Simulation summary

CaGa4O7 in C2/c, Pd_Ga defect (site 1 of 2), 6.25% Pd doping / HSE06 / calculated widest gap in the density of states around EF: 2.615 eV / calculated occupied-unoccupied gap: 2.615 eV / total spin magnetic moment of the cell: 1 μ_B / largest on-site spin moment: 0.541 μ_B
Zn5S3Te2 in Cm, neutral Te-on-S antisite (site 1 of 3), 30-atom cell / HSE06 / calculated widest gap in the density of states around EF: 1.244 eV / calculated occupied-unoccupied gap: 1.244 eV
KAuSe in Cmcm, Hg_Au defect, on 1 of 8 sublattice sites / AM05 (remark: doubtful: it includes the strain energy of another functional's geometry) / energy of substitution: 0.51 eV
Y4Zn3Sn in R-3m / PBEsol (remark: without LO-TO splitting) / highest optical phonon frequency at Γ: 170 cm⁻¹
Sn5S8Se2 in C2/m, sheet, 1 layer / r2SCAN+D3(BJ) / cleavage energy Ecl: 0.29 J/m2
LaPbO2Cl (010) surface in P21/m, 8.2 Å thick layer / HSE12 / calculated energy gap: 4.39 eV
SrPdCuGe2 (100) surface in I-4m2, 4.3 Å thick layer / r²SCAN / surface energy per unit area: 0.95 J/m2
C15 ScNi2, Zn_Ni defect, 25% Zn doping / HSE03 / density of states N(E) averaged over approximately EF ± 0.4 eV: 0.502 states/eV per atom